Computed values

1. half-Heusler TiPdSn (F-43m): r²SCANh calculated smallest direct gap 1.743 eV
2. manganese aluminum silicide (MnAlSi) (I4mm): PET-OMat-S (machine-learned potential) bulk modulus 179 GPa